Computed values

formula & symmetry & functional & remark & result \\
\hline
YRu$_{2}$Ge$_{2}$ & I4/mmm & r2SCAN, intrinsic part, bands filled at 300 K & - & spin Hall conductivity in r2SCAN with the spin along its own flow 31 ħ/e S/cm; spin Hall conductivity in r2SCAN 114 ħ/e S/cm \\
Pt2B & P63/mmc & r2SCAN, intrinsic part, bands filled at 300 K & - & spin Hall conductivity in r2SCAN with the spin along its own flow 775 ħ/e S/cm; spin Hall conductivity in r2SCAN 1041 ħ/e S/cm \\
YPoSe & Cmcm & r2SCAN, intrinsic part, bands filled at 300 K & - & spin Hall conductivity in r2SCAN with the spin along its own flow 38 ħ/e S/cm; spin Hall conductivity in r2SCAN 38 ħ/e S/cm \\
Ca$_{5}$Hg$_{3}$ & I4/mcm & r2SCAN, intrinsic part, bands filled at 300 K & - & spin Hall conductivity in r2SCAN with the spin along its own flow 138 ħ/e S/cm; spin Hall conductivity in r2SCAN 587 ħ/e S/cm \\
YZnGe & P63/mmc & r2SCAN, intrinsic part, bands filled at 300 K & two meshes differ by 32 & spin Hall conductivity in r2SCAN with the spin along its own flow 8 ħ/e S/cm \\
Y5MgTe4 & I4/m & r2SCAN, intrinsic part, bands filled at 300 K & - & spin Hall conductivity in r2SCAN with the spin along its own flow 30 ħ/e S/cm; spin Hall conductivity in r2SCAN -113 ħ/e S/cm \\
ScTa4C5 & R-3m & r2SCAN, intrinsic part, bands filled at 300 K & - & spin Hall conductivity in r2SCAN with the spin along its own flow 154 ħ/e S/cm; spin Hall conductivity in r2SCAN -52 ħ/e S/cm \\
CdI2-type zirconium ditelluride & - & r2SCAN, intrinsic part, bands filled at 300 K & - & spin Hall conductivity in r2SCAN with the spin along its own flow 45 ħ/e S/cm; spin Hall conductivity in r2SCAN -44 ħ/e S/cm \\